DFT results

[r²SCAN] amorphous oxide with a metal composition of In:Ga:Zn = 3:1:1, In atom (bonded to 5 O; to 6 O without the defect; 2.84 Å from the defect) at an O vacancy holding one H (charge -1; as H on metal; the missing O was bonded to 2 In and 2 Zn; nearest metals Zn at 1.7 Å, Zn at 1.9 Å, In at 2.4 Å, Zn at 2.5 Å and Ga at 3.2 Å) (remark: such values missed their lab check, which had only other elements; a learned potential made the glass; it may ionize in a larger cell; metals trap two of the electrons, and in HSE06 such forms are almost never as stable as charge +1; includes a lasting rearrangement of the glass): quadrupole coupling C_Q of ¹¹⁵In = -97 MHz, field-gradient asymmetry η = 0.62
[HSE06 on r²SCAN geometries] amorphous In-Ga-Zn oxide (In:Ga:Zn = 4:1:1), In atom (neighbours O at 2.11, 2.21, 2.22 and 2.23 Å; H at 1.80 Å; nearest metal In at 3.29 Å; 1.8 Å from the defect) at interstitial H (charge -1; as H on metal; nearest metals In at 1.8 Å, In at 3.1 Å, In at 3.4 Å, In at 3.5 Å and In at 3.5 Å) (remark: such values missed their lab check, which had only other elements; a learned potential made the glass; usually not the lowest form at this charge): quadrupole coupling C_Q of ¹¹⁵In = -176 MHz, field-gradient asymmetry η = 0.13
[r²SCAN] amorphous oxide with a metal composition of In:Ga:Zn = 10:1:1, In atom (neighbours O at 2.06, 2.08, 2.12, 2.15 and 2.49 Å; nearest metal In at 3.17 Å; 3.2 Å from the defect) at interstitial H (charge +1; as a hydroxyl; nearest metals In at 2.5 Å, In at 2.6 Å, In at 2.6 Å, In at 2.7 Å and In at 3.2 Å) (remark: such values missed their lab check, which had only other elements; a learned potential made the glass): quadrupole coupling C_Q of ¹¹⁵In = -243 MHz, field-gradient asymmetry η = 0.84
[HSE06 on r²SCAN geometries] amorphous oxide with a metal composition of In:Ga:Zn = 1:1:2, In atom (bonded to 5 O; 2.66 Å from the defect) at interstitial H (charge +1; as a hydroxyl; nearest metals Zn at 2.5 Å, Zn at 2.5 Å, In at 2.7 Å, In at 2.7 Å and In at 2.7 Å) (remark: such values missed their lab check, which had only other elements; a learned potential made the glass; includes a lasting rearrangement of the glass): quadrupole coupling C_Q of ¹¹⁵In = -268 MHz
[HSE06 on r²SCAN geometries] amorphous indium zinc oxide with an atomic In:Zn ratio of 5:1, In atom (bonded to 6 O; 2.69 Å from the defect) at an O vacancy with one H 4.1 Å away (charge +1; as H on metal; the missing O was bonded to 4 In; the metals nearest to the vacant site are In at 2.2 Å, In at 2.3 Å, In at 2.5 Å, In at 2.7 Å and Zn at 2.9 Å) (remark: such values missed their lab check, which had only other elements; a learned potential made the glass; the sign means little, as η is near 1): quadrupole coupling C_Q of ¹¹⁵In = 129 MHz
[r²SCAN] amorphous oxide with a metal composition of In:Ga:Zn = 3:2:1, In atom (bonded to 6 O at 2.11 to 2.39 Å), undefected host, quenched structure no. 4 (remark: such values missed their lab check, which had only other elements; a learned potential made the glass): quadrupole coupling C_Q of ¹¹⁵In = 246 MHz, field-gradient asymmetry η = 0.44
[LAK on r²SCAN geometries] amorphous In-Zn oxide (In:Zn = 2:1), In atom (bonded to 5 O; 2.61 Å from the defect) at interstitial H (charge +1; as a hydroxyl; nearest metals Zn at 2.4 Å, In at 2.6 Å, In at 2.8 Å, In at 2.8 Å and In at 3.4 Å) (remark: such values missed their lab check, which had only other elements; a learned potential made the glass; includes a lasting rearrangement of the glass): quadrupole coupling C_Q of ¹¹⁵In = 258 MHz
[r²SCAN] amorphous form of In2O3, In atom (bonded to 6 O; 2.83 Å from the defect) at interstitial H (charge -1; as a hydroxyl; nearest metals In at 2.6 Å, In at 2.7 Å, In at 2.8 Å, In at 2.8 Å and In at 2.9 Å) (remark: such values missed their lab check, which had only other elements; a learned potential made the glass; metals trap two of the electrons, and in HSE06 such forms are almost never as stable as charge +1; includes a lasting rearrangement of the glass): quadrupole coupling C_Q of ¹¹⁵In = -280 MHz, field-gradient asymmetry η = 0.42